Crystal & Space group & Method & Result \\
\hline
Cs$_3$LiMg$_2$Cl$_8$ & P$\bar{3}$m1 & r²SCAN+rVV10 & energy offset between the first and second valence bands 0.00 eV \\
K$_3$CaCd$_2$F$_9$ & P$\bar{3}$m1 & r²SCAN with spin–orbit coupling & SOC-induced valence-band spin splitting 0.00 meV; spin-splitting parameter α of the valence band 0.00 eV Å; SOC-induced conduction-band spin splitting 0.00 meV; k-linear conduction-band spin-splitting coefficient 0.00 eV Å \\
Au5Zn4Ga & P4/mmm & r²SCAN & density of states at the Fermi energy including spin-orbit interaction 0.23 per eV per atom \\
AgAsO2 & C2 & HSE06 & calculated smallest valence-to-conduction band separation at the same k-point 3.85 eV; bandgap calculated with spin–orbit coupling (SOC) 3.61 eV \\
K$_4$Ag$_2$AsP & Amm2 & r²SCAN & band gap E$_g$ neglecting spin-orbit coupling (r2SCAN) 1.48 eV \\
C4H14Cl4CuN2 & P21/c & r²SCAN+rVV10 & conduction-band density-of-states effective mass 9.7 mₑ; effective DOS N$_c$ (T = 300 K) 7.6e+20 cm^-3; separation between the lowest conduction band and the next one of the same spin 0.00 eV; energy separation to the opposite-spin conduction band minimum 3.76 eV; hole mass 4.9 mₑ; hole DOS mass m$_{dh}$ 8.2 mₑ \\
BaCaSi & P$\bar{6}$2m & r²SCAN & imaginary dielectric function ε$_2$ (interband only) at 3 eV 12; imaginary dielectric function ε$_2$ (interband only) at 5 eV 4.2 \\
BiZnFeO$_5$ & P2$_1$/c & HSE06 & calculated smallest valence-to-conduction band separation at the same k-point 1.76 eV; bandgap calculated with spin–orbit coupling (SOC) 1.63 eV \\
Sc$_6$AsSe$_2$S$_3$ & C2/m & r²SCAN & unscreened plasma frequency 3.66 eV; rms band velocity at the Fermi level 4.69 ×10⁵ m/s; figure of merit ρ$_{0λ}$ 18.4 ×10⁻¹⁶ Ω m²; minimum plasma energy ħω_p 2.96 eV; largest intraband plasma frequency 3.98 eV; product of bulk resistivity and mean free path (ρ$_{0λ}$) along the optimal axis 15.9 ×10⁻¹⁶ Ω m² \\
NaLi$_2$TiBr$_6$ & P1 & HSE06 & size of the largest magnetic moment inside any titanium atomic sphere 0.87 μ_B \\
Sc$_4$Rh$_5$Ga & P4/mmm & r²SCAN & real part of the dielectric function at 633 nm -3.0; ε$_2$ at 633 nm 13 \\
Y$_4$SbAsTe$_2$ & P2/m & r²SCAN+rVV10 & ρλ product along the least favorable axis 27.7 ×10⁻¹⁶ Ω m² \\
RbLiCeCl$_6$ & P$\bar{3}$1c & r²SCAN+rVV10 & conduction-band density-of-states effective mass 41 mₑ; effective DOS N$_c$ (T = 300 K) 6.5e+21 cm^-3; energy separation to the next conduction band 0.00 eV; hole mass 23 mₑ; hole DOS mass m$_{dh}$ 21 mₑ; VB effective density of states at 300 K 2.3e+21 cm^-3 \\
Ba$_2$YPd$_3$Sb$_4$ & P$\bar{4}$m2 & r²SCAN+rVV10 & EFG V$_{zz}$ (Ba) 4.27 ×10²¹ V/m²; (V$_{xx}$ − V$_{yy}$)/V$_{zz}$ at the Ba site 0.19; magnitude of e²qQ/h at the Ba site 24.4 MHz; highest Ba NQR frequency 12.3 MHz; EFG V$_{zz}$ (Y) 1.25 ×10²¹ V/m²; (V$_{xx}$ − V$_{yy}$)/V$_{zz}$ at the Y site 0.00 \\
C$_{11}$H$_9$N$_5$O$_8$ & Cc & HSE06 & calculated smallest valence-to-conduction band separation at the same k-point 2.53 eV; bandgap calculated with spin–orbit coupling (SOC) 2.52 eV \\
Ca$_4$RhPd & C2/c & r²SCAN & lightness (L*) 77; CIELAB a* -1; b* 10; chroma in the CIE L*a*b* colour space 10 \\